DFT results

1. orthorhombic V$_{2}$Sn$_{2}$CGe$_{3}$ in Pmm2, No. 25, constrained to the Sn$_{2}$Si$_{2}$CGe$_{3}$ lattice: DFT-PBEsol magnetization M 0.16 μ_B/atom
2. trigonal Hg$_{5}$MgSe$_{4}$Te$_{2}$ in P3m1, No. 156, (0001) plane strained biaxially by +1%: DFT (LDA) volume per atom 29.9 Å^3/atom
3. rhombohedral ordered Cd$_{0.25}$Zn$_{0.75}$Se$_{0.75}$Te$_{0.25}$ in R3m, No. 160: HISS single-crystal elastic constant C13 35.43 GPa, single-crystal elastic constant C33 105.0 GPa, single-crystal elastic constant C44 22.30 GPa, ν$_{VRH}$ 0.311, speed of sound (longitudinal, polycrystalline) 4.140 km/s, speed of sound (shear waves, polycrystal) 2.169 km/s
4. rhombohedral Al$_{5}$GaN$_{5}$P in R3, No. 146: PET-OMAD-S (machine-learned potential) heat of formation -1.04 eV per atom
5. B19 PtV, uniaxial [010] strain of +1.6%, laterally clamped: r2SCAN+SOC DOS within ~0.2 eV of E$_{F}$ 0.978 states/eV per atom, Fermi-surface average of v$_{F}$ 3.040 10⁵ m/s, strain-induced change in total energy 5.732 meV per atom, uniaxial normal stress (compression negative) 8.059 GPa
6. tetragonal Ba$_{2}$AlTaO$_{6}$ (barium aluminum tantalate) in P4/mmm, No. 123: MS-PBEl computed E$_{g}$ (direct) 1.515 eV
7. trigonal AcLi$_{2}$NaP$_{2}$ in P$\bar{3}$m1, No. 164, -4.5% biaxial strain in (0001), no Poisson relaxation: DFT-r2SCAN lowest zone-center optical phonon frequency (negative if imaginary) 112.1 cm^-1, ⟨ε$_{∞}$⟩ 8.861, long-wavelength refractive index n$_{∞}$ averaged over polarisation directions 2.977
8. tetragonal ordered TiGe$_{0.5}$Si$_{1.5}$ in P4/mmm, No. 123, constrained to the W$_{2}$GeSi$_{3}$ lattice: DFT-PBEsol DOS within ~0.4 eV of E$_{F}$ 0.852 states/eV per atom